formula & symmetry & case & functional & result \\
\hline
NiAuSn$_{4}$ & P4/mmm & - & DFT-HSE06 & volume 22.6 Å³/atom \\
BeZn3Te4 & P-43m & -1.5% biaxial strain in the (001) plane & r2SCAN+rVV10+SOC & calculated smallest direct gap 1.915 eV \\